ωB97M-V/SMD//B3LYP-D4 with no outer waters run on [Pd(C₃H₂O₄)₂]2− in water, square planar, singlet, ligand bound by 4 carboxyl O; ligand, in any protonation state: malonate finished: Wiberg index of the palladium–carboxyl oxygen bond = 0.35